DFT results

Interstitial B in MgO (space group Fm-3m) (charge +3) was studied in PBEsol (partly with r2SCAN force constants) + T-matrix (remark: not checked against measurements; the defect's scattering is probably a little low; a charged defect's resonance can depend on the cell's size), where its lowest phonon scattering resonance frequency (sharp or broad) from phase-shift analysis equals 4.8 THz.

an C interstitial at the Σ3(111)[1-10] symmetric tilt boundary in CaF2-type NiSi2 (one solute atom per 0.88 nm²) was studied in RPBE (remark: not checked against measurements), where its Rice-Wang change in cleavage work per impurity atom (negative when embrittling), impurity at its minimum-energy site on either cleaved surface equals 0.07 eV.